Calculated properties

Calculations on an O atom (bonded to 2 In and 2 Ga at 1.82 to 2.62 Å) in amorphous phase of InGaZnO₄ (270 K/ps quench) (defect-free, quenched sample 2) with LAK on r2SCAN geometries (remark: such values missed their lab check; a learned potential made the glass) yield a NQCC C_Q for ¹⁷O of 4.15 MHz.
With ωB97X-D3(BJ), we obtain for the transition state of the gas-phase oxidative addition WCp2 + CH3OH → WH(CH3O)Cp2 (singlet path) an imag. freq. (abs. value) of 1329 cm^-1 and a Hirshfeld charge of the first reactant fragment of 0.08 e.
With transition-state theory on rev-vdW-DF2//r2SCAN+rVV10, we obtain for the reaction O-H* + Ru(EtCp)2 → O-Ru(EtCp)* + EtCpH (Ru(EtCp)2 = bis(ethylcyclopentadienyl)ruthenium) at a full inhibitor layer of HCOOH (bound by HCOOH + OH* → CHO2* + H2O; 4.1 per nm²), less one molecule per cell, on a-SiO₂ with a surface OH coverage of 4.1 per nm² (1.45 nm² cell, gas at 10 Pa) (remark: not checked against measurements; from a constrained structure, not a true saddle; one patch of a glass that a learned potential made; the slab has a lower form; with estimated vibrations) a log10 of the net rate per site in s⁻¹ at 150 °C, for this reaction in the absence of competing ones of -28.8, a log10 of the net rate per site in s⁻¹ at 250 °C, for this reaction in the absence of competing ones of -24.0 and a log10 of the net rate per site in s⁻¹ at 350 °C, for this reaction in the absence of competing ones of -20.6.
Calculations on wurtzite AlN with Y on 33.3% of the cation sites (stress-free, one quasi-random Al32Y16N48 cell) with DFT (LDA) (remark: not checked against measurements) yield an a-axis lattice parameter of 3.325 Å and a unit-cell edge c of 5.108 Å.
Calculations on an unsupported (110) film with a thickness of 1.21 nm, made of nickel monoaluminide [Pm-3m] (6 atomic layers, with 8.6 H atoms/nm² adsorbed in an ordered layer on the top face, 300 K, current along [001], by projection on atomic spheres) with DFT (r2SCAN) yield a ballistic conductance projected onto the H adsorbate, normalized to the total of 0.3 %, a proportion of the total ballistic conductance G_bal on the Al and Ni atoms of plane 1 from the top of 10.2 %, a proportion of the total ballistic conductance G_bal on the Al and Ni atoms of plane 2 from the top of 15.7 %, a proportion of the total ballistic conductance G_bal on the Al and Ni atoms of plane 3 from the top of 17.2 %, a proportion of the total ballistic conductance G_bal on the Al and Ni atoms of plane 4 from the top of 17.9 % and a proportion of the total ballistic conductance G_bal on the Al and Ni atoms of plane 5 from the top of 18.3 %.
With ωB97M-V//ωB97X-D3(BJ), we obtain for gaseous MnCp(NH2) (name: amido(cyclopentadienyl)manganese) a Mn(4s) character of the attached electron's orbital at the anion's equilibrium geometry of 50 %, a Mn(3d) character of the attached electron's orbital at the anion's equilibrium geometry of 29 %, an excess-electron orbital weight outside the occupied free-atom shells (relaxed anion) of 18 % and an excess-electron orbital RMS radius (optimised anion) of 2.5 Å.
With r2SCAN+rVV10, we obtain for single Al adatom on a freestanding 1T-HfS₂ monolayer (remark: depends on the cell's size; not checked against measurements) a binding energy of the free neutral atom to the sheet (positive if bound) of 2.38 eV.
Calculations on MoBr4 [C2/m] with r2SCAN+rVV10//rev-vdW-DF2 (remark: not checked against measurements; open d shells are described poorly without a U) yield an enthalpy of formation (from solid Mo and Br₂ gas) of -0.9 eV per atom.
With RPBE ΔSCF on r2SCAN+rVV10 geometries, we obtain for a surface Ti atom (bonded to 5 N, and to F of the adsorbate; 0.1 Å above the adsorbate-free surface's top heavy atom) beside reacted hexafluoroacetylacetone (enol) (split into C5H2F5O2 (on Ti) and F (on Ti)) on clean TiN(100) slab (coverage 0.86 per nm²) (remark: its lab check passed, but had no case like this; other products may be lower) a Ti 2p3/2 core-level shift with respect to the substrate line of 0.79 eV.
With PBEsol on r2SCAN+rVV10 geometries, we obtain for a freestanding (001)-oriented ZrO₂ thin film 6 cation layers thick, cut from the ferroelectric orthorhombic Pca2_1 phase (polar axis c, at -3% biaxial strain, with 1 × (OH⁻ added on the positive face and H⁺ added on the negative face) per 25 Å² cell) (remark: not checked against measurements; sensitive to the arrangement of H) a vacuum level (VL) offset of the +P face with respect to the −P face of -0.72 eV.
Calculations on interstitial Al in a-Si:H with 10 at.% H (charge +1, Fermi level at mid-gap, mean over cells' lowest sites) with DFT (r2SCAN) (remark: not checked against measurements; a learned potential made the glass; the glass settled further in some cells) yield a solution energy relative to bulk Al of 0.00 eV and a solution energy relative to a free aluminum atom of -3.59 eV.
With r2SCAN+rVV10, we obtain for the reaction SiHCl(g) → SiHCl* (addition to dangling bonds; the Si atom bridges the two sites) at the two atoms of one dimer (bare Si and bare Si) on Cl-terminated Si(001)-2×1 (except at the reaction site) (2.36 nm² cell) (remark: its k-points omit Γ, so the gap may be too wide) a calculated E_LUMO − E_HOMO of the thin slab before the step (surface states counted) of 1.16 eV and a calculated E_LUMO − E_HOMO of the thin slab with the products on the surface (surface states counted) of 1.78 eV.
With HISS, we obtain for a silicon dangling bond back-bonded to three oxygen atoms near the interface of SiO₂ with Si(001) (3.1 Å into the amorphous SiO2 from interface 1) (remark: one site in one model; shallow levels aren't counted) a ground-state charge state in the p-type limit (E_F at the Si VBM) of 1 e and a thermodynamically stable charge state for E_F at the Si CBM of 0.00 e.
Calculations on the initial uptake of tetrakis(dimethylamido)hafnium after the inhibitor p-toluidine (100 Pa; a full layer wherever it stays) on bare W(110) versus amorphous Si₃N₄ with 4.3 NH₂ and 4.3 NH per nm² (precursor at 10 Pa) with transition-state theory on r2SCAN+rVV10 (no better than guessing on published processes) (remark: this method missed its lab check on sticking probabilities; first steps on ideal surfaces, not a film's selectivity; one patch of a glass that a learned potential made; the slab has a lower form; this approach missed its lab check on selectivity) yield a log10 of the W(110)/Si₃N₄ uptake rate ratio at 150 °C of -5.0, a log10 of the W(110)/Si₃N₄ uptake rate ratio at 250 °C of -4.4 and a log10 of the W(110)/Si₃N₄ uptake rate ratio at 350 °C of -3.8.
Calculations on an O atom (bonded to C and Hf) of gaseous methoxo(methyl)bis(methylcyclopentadienyl)hafnium (Hf(MeCp)2Me(OMe)) (isolated molecule) with PBEsol ΔSCF on r2SCAN+rVV10 geometries (remark: its lab check passed, but lacked some of these elements) yield an O 1s binding energy (referenced to the vacuum level, calibrated to one measured line) of 536.62 eV and a ΔBE(O 1s) vs. gas-phase H₂O (reference O bonded to 2 H) of -3.28 eV.
With rev-vdW-DF2, we obtain for atomic C adlayer on Mo(111) (1.2 nm² cell) (remark: lies above a mixture of thinner and denser layers in rev-vdW-DF2) a surface work function at 3.3 adsorbates/nm² of 4.41 eV and an average Bader charge per adsorbate at a coverage of 3.3 nm⁻² of -1.22 e.
With transition-state theory on HSE06-D3(BJ)//r2SCAN+rVV10, we obtain for the reaction N-H* + Ru(EtCp)2 → N-Ru(EtCp)* + EtCpH (Ru(EtCp)2 = bis(ethylcyclopentadienyl)ruthenium) at a full inhibitor layer of methanesulfonic acid (bound by MeSO3H + NH2* → CH3SO3* + NH3; 3.4 per nm²), less one molecule per cell, on a-Si₃N₄ with 4.3 NH₂/nm² and 4.3 NH/nm² (1.16 nm² cell, gas at 10 Pa) (remark: not checked against measurements; a spectator ligand has slipped on or left its metal; an unconfirmed saddle; its edge-sharing tetrahedra may be unusually reactive; one patch of a glass that a learned potential made; the slab has a lower form; with estimated vibrations) an Arrhenius activation energy of the surface reaction starting from the adsorbed state at 250 °C of 3.52 eV, a log10 of the rate constant from the adsorbed state in s⁻¹ at 250 °C of -21.0, a log10 of the rate constant of the reverse reaction in s⁻¹ at 250 °C of 0.4 and a log10 of the reactive sticking coefficient at 250 °C of -30.8.
Calculations on polar orthorhombic (Pca21) Hf0.5Zr0.5O2 with Gd on 6.25% of the cation sites, Sc on 6.25% of the cation sites and compensating vacancies on 3.12% of the O sites (stress-free, one quasi-random Hf14Zr14Gd2Sc2O62 cell) with DFT (PBEsol) (remark: not checked against measurements; the polar phase is strongly distorted) yield a B_VRH of 197 GPa and a G_H of 83 GPa.
With r2SCAN+rVV10, we obtain for the ligand transfer F* + Sn(acac)2 → acac* + SnF(acac), which hands acac to a top Hf atom (originally bonded to 5 F and 3 O) on fluorinated (-111) surface of monoclinic HfO₂ with 18.3 F atoms per nm² (1.31 nm² cell) (remark: this method missed its lab check on barriers; a lower path may exist; crowded by its periodic images; the starting site has a lower form; the surface is metastable, as it has a lower form) a ΔE‡ relative to the adsorbed state of 0.25 eV, an E_TS − E_separated reactants of -0.58 eV and a reverse barrier from the adsorbed products of 1.39 eV.
With r2SCAN ΔSCF on r2SCAN+rVV10 geometries, we obtain for an Al atom (bonded to F and 2 C, and to 2 Cu of the surface) of intact adsorbed AlMe2F on bare Cu(111) (coverage 1.14 per nm²) (remark: its lab check passed, but had no case like this; its calibration, in a metal, may not carry over) an Al 2p3/2 core-level binding energy relative to E_F (calibrated against one experimental peak) of 72.52 eV.
Calculations on an O atom (neighbours Zn at 2.00 Å (which has 4 O), Zn at 2.07 Å (4 O), In at 2.13 Å (3 O), In at 2.22 Å (5 O); 5.96 Å from the defect) at an O vacancy holding one H (charge 0; as H on metal; the missing O was bonded to 4 Zn; nearest metals Zn at 1.7 Å, Zn at 1.8 Å, Zn at 2.3 Å, Zn at 3.2 Å and Zn at 3.4 Å) in a-InZnO (In:Zn = 1:2) with DFT (r2SCAN) (remark: a learned potential made the glass; this form is never the stable one in HSE06) yield an atomic s spin population ρ_s in the PAW sphere of 0.005 electrons and a n_p↑ − n_p↓ within the atomic PAW sphere of 0.060 electrons.
With r2SCAN + Boltzmann transport, we obtain for Ni3Sn-type Rh₃Mo (remark: this method missed its lab check) a ρ_ph along the a axis at 295 K of 19.7 uOhm cm, a ρ_ph along the c axis at 295 K of 19.4 uOhm cm and an orientationally averaged phonon-limited resistivity at 295 K of 19.6 uOhm cm.
Calculations on a Ga atom (bonded to 4 O; 3.25 Å from the defect) at an O vacancy (charge +2; the missing O was bonded to 3 Ga and 1 Zn; nearest metals Ga at 2.1 Å, Ga at 2.3 Å, Ga at 2.8 Å, Zn at 2.9 Å and Ga at 3.1 Å) in amorphous Ga-Zn oxide (Ga:Zn = 5:1) with LAK on r2SCAN geometries (remark: such values missed their lab check; a learned potential made the glass; includes a lasting rearrangement of the glass; the sign means little, as η is near 1) yield a quadrupole interaction constant C_Q of the ⁷¹Ga nucleus of -22.3 MHz.
Calculations on a Ti substitutional on Cd (Ti(Cd)) in wurtzite cadmium(II) selenide with DD-RSH-CAM (remark: this method missed its lab check on levels) yield a ZPL position for hole capture by a center of charge 0 of 1.50 eV.
With r2SCAN on r2SCAN+rVV10 geometries, we obtain for a freestanding rutile-type GeO₂ (P42/mnm) nanosheet with (101) faces and a thickness of 6 cation layers (2×1 cell, with 1 NH3 taken up on each face per 46 Å² cell) (remark: not checked against measurements; sensitive to the arrangement of H) an absolute vacuum-level difference between the two surfaces of 0.00 eV.
Calculations on a Zn atom (bonded to 4 O at 1.91 to 2.08 Å) in non-crystalline In–Ga–Zn oxide with [In]:[Ga]:[Zn] = 5:1:3 (defect-free, quenched sample 1) with DFT (r2SCAN) (remark: such values missed their lab check; a learned potential made the glass) yield a ⁶⁷Zn quadrupole coupling constant (C_Q) of 11.3 MHz and an electric field gradient asymmetry parameter of 0.85.
Calculations on gaseous GaF3(PMe3) (name: trifluoro(trimethylphosphine)gallium) with PBE0-D3(BJ)//ωB97X-D3(BJ) (remark: not checked against measurements) yield a vertical ionization energy of 10.40 eV, an adiabatic ionization potential (cation consists of loosely bound fragments) of 9.08 eV, an adiabatic electron affinity (AEA) with the anion as a loose complex of fragments of 0.47 eV and a vertical detachment energy (VDE) of the anion as a loosely bound fragment complex of 3.55 eV.
With LAK on r2SCAN geometries, we obtain for an O atom (bonded to 3 In; 3.08 Å from the defect) (the lower in coupling of 2 such) at an O vacancy holding one H (charge -1; as H on metal; the missing O was bonded to 3 In; nearest metals In at 2.1 Å, In at 2.4 Å, In at 2.5 Å, In at 3.2 Å and In at 3.6 Å) in amorphous In₂O₃ (remark: such values missed their lab check; a learned potential made the glass; it may ionize in a larger cell; metals trap two of the electrons, and in HSE06 such forms are almost never as stable as charge +1; includes a lasting rearrangement of the glass) a NQCC C_Q for ¹⁷O of 3.19 MHz.
Calculations on a shorted capacitor of tetragonal (P4mm) PbTiO3 (001) between TiN(001) electrodes (17 cation planes thick, ending in TiO2, rock-salt TiN strained to fit the film, abrupt single-domain model, planes counted from the interface that the polarization points away from) with r2SCAN+rVV10 (remark: not checked against measurements; the electrode is strained by up to 8.1%) yield a mean cation Bader charge q_Bader in cation plane 1 of 2.26 e, a mean cation Bader charge q_Bader in cation plane 2 of 1.43 e, a mean cation Bader charge q_Bader in cation plane 3 of 2.29 e, a mean cation Bader charge q_Bader in cation plane 4 of 1.43 e, a mean cation Bader charge q_Bader in cation plane 5 of 2.29 e and a mean cation Bader charge q_Bader in cation plane 6 of 1.43 e.
Calculations on an isolated pair of neutral Sc and Mo atoms (lowest electronic state found, head-on collision, by centre-of-mass energy) with scalar-relativistic MP2 (remark: not checked against measurements) yield a closest-approach distance at 100 eV of 1.019 Å, a closest-approach distance at 300 eV of 0.803 Å and a closest-approach distance at 1000 eV of 0.575 Å.
With r2SCAN-D4//ωB97X-D3(BJ), we obtain for the gas-phase dissociative ionization e⁻ + AlCl(OMe) → AlCl⁺ + OCH3 + 2 e⁻ (remark: not checked against measurements) a thermodynamic threshold energy at 0 K of 11.90 eV.
With B2GP-PLYP-D3(BJ)//ωB97X-D3(BJ), we obtain for the removal of one hydrogen atom from an isolated CH₂CHO molecule to leave CHCHO (parent molecule: vinoxy radical) (remark: not checked against measurements; a species has a lower, rearranged form) a bond strength (BDE, 0 K) of 4.65 eV.